Calculated properties

rev-vdW-DF2 predicts that solid In(C7H13N2)(Me)2 (C7H13N2 has SMILES CN=C(C)C=C(C)[N-]C) (molecular crystal, space group P21212, hypothetical packing copied from the Al analogue) (remark: this method missed its lab check on differences between like compounds; the real compound may be bridged, and far less volatile) has a zero-point energy contribution to the sublimation enthalpy of -4.6 kJ/mol.

rev-vdW-DF2 predicts that the sublimation 1/2 Ga2(NiPr2)2H4(s) → GaC6H16N(g) (molecular crystal, space group C2/c, 2 formula units per primitive cell, hypothetical packing copied from the Al analogue) (remark: this method missed its lab check on differences between like compounds) has a zero-point energy contribution to the sublimation enthalpy of -7.2 kJ/mol.

rev-vdW-DF2 gives solid Ga2(tmeda)(Me)6 (molecular crystal, sp. gr. P21/c, Z(primitive) = 2) (remark: this method missed its lab check on differences between like compounds) a zero-point energy contribution to the sublimation enthalpy of -5.1 kJ/mol.

rev-vdW-DF2 predicts that solid Si2H6S (SMILES [SiH3]S[SiH3]) (molecular crystal, space group Pbcn, 8 formula units per primitive cell) (remark: this method missed its lab check on differences between like compounds) has a zero-point energy contribution to the sublimation enthalpy of -3.8 kJ/mol.

rev-vdW-DF2 gives solid Cu2(C6H10)2(C2O4) (C6H10 has SMILES CCC#CCC, C2O4 has SMILES O=C([O-])C(=O)[O-]) (molecular crystal, sp. gr. P21/c, Z(primitive) = 2) (remark: this method missed its lab check on differences between like compounds) a zero-point energy contribution to the sublimation enthalpy of -4.7 kJ/mol.

rev-vdW-DF2 predicts that solid Sn(iPr-amd)2 (molecular solid, SG Pbca, 8 f.u./cell) (remark: this method missed its lab check on differences between like compounds) has a zero-point energy contribution to the sublimation enthalpy of -3.1 kJ/mol.

rev-vdW-DF2 predicts that the sublimation Al2(C7H10F6NO2)2(Me)4(s) → Al2(C7H10F6NO2)2(Me)4(g) (C7H10F6NO2 has SMILES COCCNCC([O-])(C(F)(F)F)C(F)(F)F) (molecular solid in P21/c, primitive cell of 2 formula units, assumed to pack like the corresponding indium compound) (remark: this method missed its lab check on differences between like compounds) has a zero-point energy contribution to the sublimation enthalpy of -4.0 kJ/mol.

rev-vdW-DF2 predicts that the sublimation Sn(Me)3(OH)(s) → Sn(Me)3(OH)(g) (chain structure, space group P21, an ordered model of a disordered crystal) (remark: this method missed its lab check on differences between like compounds) has a zero-point energy contribution to the sublimation enthalpy of -7.2 kJ/mol.

rev-vdW-DF2 predicts that the sublimation 1/2 In2(C2H7N2)2(Me)4(s) → InC4H13N2(g) (C2H7N2 has SMILES CN(C)[NH-]) (molecular solid of P-1 symmetry, primitive cell containing 1 formula unit, packing assumed from the corresponding gallium compound) (remark: this method missed its lab check on differences between like compounds; the real compound may be bridged, and far less volatile) has a zero-point energy contribution to the sublimation enthalpy of -7.6 kJ/mol.

rev-vdW-DF2 gives solid Ga(NMe3)H3 (molecular crystal, space group R3) (remark: this method missed its lab check on differences between like compounds) a zero-point energy contribution to the sublimation enthalpy of -2.9 kJ/mol.

rev-vdW-DF2 predicts that solid Ga(MeCN)Cl3 (molecular crystal, space group P21/c) (remark: this method missed its lab check on differences between like compounds) has a zero-point energy contribution to the sublimation enthalpy of -2.2 kJ/mol.

rev-vdW-DF2 gives the sublimation Cu2(C10H17N2)2(s) → Cu2(C10H17N2)2(g) (C10H17N2 has SMILES CC1(C)CC2CC(C)(C)[N-]C2=N1) (molecular solid, SG Pbca, 4 f.u./cell) (remark: this method missed its lab check on differences between like compounds) a zero-point energy contribution to the sublimation enthalpy of -1.0 kJ/mol.

rev-vdW-DF2 predicts that solid Si2H6O (SMILES [SiH3]O[SiH3]) (crystal type: molecular, space group: P212121, formula units per primitive cell: 4) (remark: this method missed its lab check on differences between like compounds) has a zero-point energy contribution to the sublimation enthalpy of -5.0 kJ/mol.

rev-vdW-DF2 gives solid Ru(C5H4F)2 (C5H4F has SMILES Fc1cc[cH-]c1) (molecular crystal, space group P21/c, 4 formula units per primitive cell, hypothetical packing copied from the Fe analogue) (remark: this method missed its lab check on differences between like compounds) a zero-point energy contribution to the sublimation enthalpy of -3.8 kJ/mol.

rev-vdW-DF2 gives solid Ag(C10H10F7O2)(PEt3) (C10H10F7O2 has SMILES CC(C)(C)C(=O)C=C([O-])C(F)(F)C(F)(F)C(F)(F)F) (molecular crystal, space group Pbcn, 8 formula units per primitive cell) (remark: this method missed its lab check on differences between like compounds) a zero-point energy contribution to the sublimation enthalpy of -2.4 kJ/mol.

rev-vdW-DF2 predicts that solid W(acac)(OMe)3O (molecular crystal, sp. gr. P21/c, Z(primitive) = 4) (remark: this method missed its lab check on differences between like compounds) has a zero-point energy contribution to the sublimation enthalpy of -5.0 kJ/mol.

rev-vdW-DF2 gives solid Fe(C4H6)(CO)3 (C4H6 has SMILES C=CC=C) (molecular crystal, space group P212121) (remark: this method missed its lab check on differences between like compounds) a zero-point energy contribution to the sublimation enthalpy of -3.1 kJ/mol.

rev-vdW-DF2 predicts that the sublimation 2 Al(tmeda)H3(s) → Al2C12H38N4(g) (chain structure, space group P21/c, 4 formula units per primitive cell) (remark: this method missed its lab check on differences between like compounds) has a zero-point energy contribution to the sublimation enthalpy of -7.2 kJ/mol.

rev-vdW-DF2 gives the sublimation Ru3(CO)12(s) → Ru3(CO)12(g) (molecular crystal, space group P21/c, 4 formula units per primitive cell) (remark: this method missed its lab check on differences between like compounds) a zero-point energy contribution to the sublimation enthalpy of -6.6 kJ/mol.

rev-vdW-DF2 predicts that the sublimation 1/2 Ga2(NMe2)4(Me)2(s) → GaC5H15N2(g) (crystalline molecular solid, P21/c, 4 formula units per primitive unit cell, crystallographic disorder removed in the model) (remark: this method missed its lab check on differences between like compounds) has a zero-point energy contribution to the sublimation enthalpy of -5.2 kJ/mol.

rev-vdW-DF2 predicts that solid Si3O3Cl6 (SMILES Cl[Si]1(Cl)O[Si](Cl)(Cl)O[Si](Cl)(Cl)O1) (molecular crystal, sp. gr. P-1, Z(primitive) = 2) (remark: this method missed its lab check on differences between like compounds) has a zero-point energy contribution to the sublimation enthalpy of -2.0 kJ/mol.

rev-vdW-DF2 predicts that the sublimation Al2(OSiMe3)2Cl4(s) → Al2(OSiMe3)2Cl4(g) (molecular crystal, sp. gr. P21/c, Z(primitive) = 2) (remark: this method missed its lab check on differences between like compounds) has a zero-point energy contribution to the sublimation enthalpy of -3.6 kJ/mol.

rev-vdW-DF2 gives the sublimation 1/3 In3(C2H6Sb)3(Me)6(s) → InC4H12Sb(g) (C2H6Sb has SMILES [CH3][Sb-][CH3]) (molecular crystal, sp. gr. P21/c, Z(primitive) = 4) (remark: this method missed its lab check on differences between like compounds) a zero-point energy contribution to the sublimation enthalpy of -5.9 kJ/mol.

rev-vdW-DF2 gives solid Si3NH9 (SMILES [SiH3]N([SiH3])[SiH3]) (molecular crystal, sp. gr. P-1, Z(primitive) = 2) (remark: this method missed its lab check on differences between like compounds) a zero-point energy contribution to the sublimation enthalpy of -4.5 kJ/mol.